{"compound": "tetragonal Zn5V4", "space_group": "No. 139", "method": "r²SCAN", "largest atomic magnetic moment [μB]": 0.83, "volume magnetization μ0M [T]": 0.00, "unsigned degree of spin polarisation at EF [%]": 0.00, "energy of the lowest non-ferromagnetic order relative to the ferromagnetic state [meV per magnetic atom]": -5}
{"compound": "KCr3(SO4)2(OH)6", "space_group": "R-3m", "method": "r²SCAN+U", "remark": "the magnetic order is undecided", "largest atomic magnetic moment [μB]": 2.44, "volume magnetization μ0M [T]": 0.13, "energy of the lowest non-ferromagnetic order relative to the ferromagnetic state [meV per magnetic atom]": -4, "experimental value": "ordered moment = 1.1 μB (jarosite, for Cr)"}
{"compound": "Mn2RuGa", "space_group": "F-43m", "method": "r²SCAN", "largest atomic magnetic moment [μB]": 3.69, "volume magnetization μ0M [T]": 0.00, "unsigned degree of spin polarisation at EF [%]": 0.00, "energy of the lowest non-ferromagnetic order relative to the ferromagnetic state [meV per magnetic atom]": -166, "experimental value": "Mn2RuGa (C1b, F-43m): saturation magnetisation = 0.093 T (film on MgO)"}
{"compound": "orthorhombic VSnO4", "space_group": "No. 65", "method": "HSE06", "largest atomic magnetic moment [μB]": 0.81, "volume magnetization μ0M [T]": 0.18, "energy of the lowest non-ferromagnetic order relative to the ferromagnetic state [meV per magnetic atom]": 0.0}
{"compound": "Mn12Ge5", "space_group": "R32", "method": "r²SCAN", "remark": "the magnetic order is undecided", "largest atomic magnetic moment [μB]": 3.72, "volume magnetization μ0M [T]": 0.65, "unsigned degree of spin polarisation at EF [%]": 19, "energy of the lowest non-ferromagnetic order relative to the ferromagnetic state [meV per magnetic atom]": -80.3}
{"compound": "FeGe3", "space_group": "Cmce", "method": "r²SCAN", "largest atomic magnetic moment [μB]": 1.83, "volume magnetization μ0M [T]": 0.00, "unsigned degree of spin polarisation at EF [%]": 0.00, "energy of the lowest non-ferromagnetic order relative to the ferromagnetic state [meV per magnetic atom]": -29}
{"compound": "monoclinic Cr2Nb2C3", "space_group": "No. 12", "method": "r²SCAN", "largest atomic magnetic moment [μB]": 1.20, "volume magnetization μ0M [T]": 0.00, "unsigned degree of spin polarisation at EF [%]": 0.00, "energy of the lowest non-ferromagnetic order relative to the ferromagnetic state [meV per magnetic atom]": -45}
{"compound": "Ag6NiF12", "space_group": "R-3", "method": "r²SCAN", "largest atomic magnetic moment [μB]": 1.30, "volume magnetization μ0M [T]": 0.09, "unsigned degree of spin polarisation at EF [%]": 100, "energy of the lowest non-ferromagnetic order relative to the ferromagnetic state [meV per magnetic atom]": 62}
{"compound": "triclinic V9Sc7O24", "space_group": "No. 1", "method": "r²SCAN+U", "remark": "the magnetic order is undecided", "largest atomic magnetic moment [μB]": 1.57, "volume magnetization μ0M [T]": 0.47, "energy of the lowest non-ferromagnetic order relative to the ferromagnetic state [meV per magnetic atom]": 0.0}
{"compound": "cubic Fe15W", "space_group": "No. 221", "method": "r²SCAN", "largest atomic magnetic moment [μB]": 2.84, "volume magnetization μ0M [T]": 2.22, "unsigned degree of spin polarisation at EF [%]": 47, "energy of the lowest non-ferromagnetic order relative to the ferromagnetic state [meV per magnetic atom]": 137}
{"compound": "half-Heusler CoMnSb", "space_group": "No. 216", "method": "r²SCAN", "largest atomic magnetic moment [μB]": 3.68, "volume magnetization μ0M [T]": 0.73, "unsigned degree of spin polarisation at EF [%]": 68, "energy of the lowest non-ferromagnetic order relative to the ferromagnetic state [meV per magnetic atom]": 9, "experimental value": "saturation moment per atom = 1.4 μB (C1b)"}
{"compound": "tetragonal BiPd6Fe", "space_group": "No. 123", "method": "r²SCAN", "largest atomic magnetic moment [μB]": 3.66, "volume magnetization μ0M [T]": 0.00, "unsigned degree of spin polarisation at EF [%]": 0.00, "energy of the lowest non-ferromagnetic order relative to the ferromagnetic state [meV per magnetic atom]": -8.2}
{"compound": "Na5Ni9O16", "space_group": "P2/m", "method": "r²SCAN+U", "largest atomic magnetic moment [μB]": 1.67, "volume magnetization μ0M [T]": 0.19, "unsigned degree of spin polarisation at EF [%]": 100, "energy of the lowest non-ferromagnetic order relative to the ferromagnetic state [meV per magnetic atom]": -37}
{"compound": "K3MoF6", "space_group": "Fm-3m", "method": "r²SCAN+U", "remark": "the magnetic order is undecided", "largest atomic magnetic moment [μB]": 1.72, "volume magnetization μ0M [T]": 0.19, "energy of the lowest non-ferromagnetic order relative to the ferromagnetic state [meV per magnetic atom]": 0.0}
{"compound": "orthorhombic Ga5Ni6Ce3", "space_group": "No. 71", "method": "r²SCAN", "remark": "the magnetic order is undecided", "largest atomic magnetic moment [μB]": 0.76, "volume magnetization μ0M [T]": 0.00, "unsigned degree of spin polarisation at EF [%]": 0.00, "energy of the lowest non-ferromagnetic order relative to the ferromagnetic state [meV per magnetic atom]": -2}
{"compound": "rhombohedral TaGdC2", "space_group": "No. 166", "method": "r²SCAN", "remark": "the magnetic order is undecided", "largest atomic magnetic moment [μB]": 6.92, "volume magnetization μ0M [T]": 0.00, "unsigned degree of spin polarisation at EF [%]": 0.00, "energy of the lowest non-ferromagnetic order relative to the ferromagnetic state [meV per magnetic atom]": -3}